First-principles data

ZnZrN₂ [I4₁/amd] | PBEsol | θD from the mean sound velocity: 522.2 K
Mg₂NbN₃ [C2/c], in the Mg₂SbN₃ lattice | PBEsol | θD from the mean sound velocity: 578.2 K
AlB2-type WB₂ | optB88-vdW | θD from the mean sound velocity: 546.8 K
Cd₃Mg₃SSe₅ [P3m1] | PBEsol | θD from the mean sound velocity: 207.9 K